Compound	Space group	Functional	Remark	Enthalpy of mixing ΔH_mix from the I4̄2m end members Au₄Si and Au₄Sn [meV/atom]
ordered Au₄Sn₀.₅Si₀.₅	P4̄2m	HSE06	doubtful: the cell and its end members may not have kept one structure	5.855